Computed values

Y3SbO6 in R-3 / HSE06 (remark: doubtful: it includes the strain energy of another functional's geometry) / E_form -3.04 eV/atom
Hf3SSe2Te3 in P3m1, trigonal / rev-vdW-DF2 / E_form -1.14 eV/atom